Q: What does r²SCAN molecular dynamics give for the recoil ejection of Cl from the surface of m-HfO2(001), bare and reconstructed, then with O replaced by 2 Cl at 0.9 per nm² (6.837 eV primary knock-on atom Cl in the topmost position, 1 Cl–Hf bond to the slab, directed along the normal toward vacuum, 1.06 nm² cell, 0 K, one simulation) (remark: the fragment may still share charge with the slab where its flight was stopped)?
A: The force on Cl at 82.98 fs (positive back toward the surface) is 0.45 eV/Å.